Computed values

According to rev-vdW-DF2, Hf$_5$Se$_9$Te (P3m1) (+2% (0001) biaxial strain, out-of-plane dimension fixed) has a density of states within about 0.4 eV of the Fermi level of 0.189 states/eV per atom, an energy relative to the unstrained cell of 7.338 meV/atom and a mean in-plane stress, positive in tension of 2.380 GPa.
At the DFT (r2SCAN) level, TaRu8 (I4/mmm) (-0.5% uniaxial strain along [001]) shows a lattice constant a of 8.167 Å, a lattice constant c of 3.796 Å, a density of 12.98 g/cm³, a mean distance to the nearest neighbour of 2.645 Å, a shortest distance from Ta to its first shell of neighbours of 2.752 Å and a longest distance from Ta to its first shell of neighbours of 2.756 Å.
At the WC level, LaPtPd$_2$Ga$_2$ (Cmmm) shows a density of states within about 0.2 eV of the Fermi level of 0.481 states/eV per atom.
According to DFT (r2SCAN), LiMoPO (Pmma) (-1.2% biaxial strain in the (100) plane) has a longest distance from P to its first shell of neighbours of 2.505 Å and a strain normal to the (100) plane of 0.633 %.
At the hybrid DFT (HSE06) level, RbKS (Pnma) shows a calculated smallest direct gap of 3.316 eV and a hole mass (harmonic mean over directions) of 1.758 m_e.
According to hybrid DFT (HSE06), rock-salt GaTe (Fm-3m) (+1% uniaxial strain along [110]) has a calculated band gap of 0.0 eV. Measurements on unstrained GaTe (layered, C2/m) find a band gap of 1.66 eV (300 K).
At the hybrid DFT (HSE06) level, Co$_5$In$_2$Ni (R3m) shows a magnetic moment of 1.3 μB per atom.
At the DFT (r2SCAN) level, Cu$_3$AgHf$_2$S$_4$Se$_2$ (P1) shows a formation energy of -0.8 eV per atom.
At the SevenNet-0 (machine-learned potential) level, Fe$_6$GaMg (P4/mmm) shows an elastic constant C44 of 68.32 GPa and a Poisson's ratio (Hill average) of 0.370.
At the DFT (r2SCAN) level, Li$_2$SnGeSe$_4$ (Cm) shows an electron effective mass of 0.44 electron masses.
According to PET-MAD-S 1.6+D3(BJ) (machine-learned potential), Cs$_4$MgCdSn$_2$ (C2/m) has a shear modulus (Hill average) of 5.01 GPa, a Young's modulus (Hill average) of 13.00 GPa, a Poisson's ratio (Hill average) of 0.298, a longitudinal speed of sound in a polycrystal of 2.060 km/s, a transverse speed of sound in a polycrystal of 1.105 km/s and an elastic Debye temperature of 102.6 K.
At the hybrid DFT (HSE06) level, K$_2$Au$_2$TiTe$_4$ (C222) shows a calculated smallest direct gap of 1.302 eV and a median energy of the optical transitions of 3.901 eV.
According to optPBE-vdW, Au2CoSn (Fm-3m) (remark: not the ground state; without LO-TO splitting) has a highest zone-center phonon of 119 cm⁻¹.
According to DFT (LDA), TaFeRh$_6$ (P4/mmm) (remark: doubtful: it includes the strain energy of another functional's geometry) has a formation energy of -0.3 eV per atom.
At the MACE-MPA-0 (machine-learned potential) level, Ni$_5$Co$_2$Cu$_4$ (Cm) shows a formation energy of 0.1 eV per atom.
At the SevenNet-0 (machine-learned potential) level, W$_2$Ru$_7$Ni (P3m1) shows a bulk modulus of 268 GPa.
According to r2SCAN+D3(BJ), As$_4$Se$_2$S$_3$ (C2/c) ([100] axis strained by -3.6%, remaining dimensions unchanged) has an onset of strong absorption (10 per μm) of 1.789 eV, a reflectance at 589 nm of 37.06 %, a refractive index at 589 nm of 3.874, a refractive index at 193 nm of 1.953 and an extinction coefficient at 193 nm of 1.831.
At the r2SCAN+D3(BJ) level, HfS2 (P63/mmc) shows a median energy of the optical transitions of 5.569 eV.
According to rev-vdW-DF2, Ge$_4$Se$_3$Te (Pm) (+1.6% uniaxial deformation along [010]) (remark: doubtful) has an electron effective mass of 0.24 electron masses.
According to DFT-PBEsol, NaLi$_3$ZrSe$_2$S$_2$ (Cmm2) has a transverse speed of sound in a polycrystal of 1.744 km/s and an elastic Debye temperature of 197.6 K.
At the DFT-PBEsol level, PbSnBi$_2$ (Fm$\bar{3}$m) shows a density of states within about 0.2 eV of the Fermi level of 0.620 states/eV per atom and a mean Fermi velocity of 10.91 10⁵ m/s.
According to WC, FeRh2Ga (P4/mmm) (remark: doubtful: it includes the strain energy of another functional's geometry) has a formation energy of -0.4 eV per atom.
At the rVV10 level, C12H32N2Se9 (C2) shows a mean distance from the Se site to its first shell of neighbours of 1.655 Å.
At the DFT (r2SCAN) level, CaAl$_2$Bi$_2$ (P6$_3$/mmc) shows a shear modulus (Hill average) of 26.78 GPa, a Young's modulus (Hill average) of 66.49 GPa, an elastic constant C11 of 82.50 GPa, an elastic constant C12 of 26.49 GPa, an elastic constant C13 of 23.96 GPa and an elastic constant C33 of 72.49 GPa.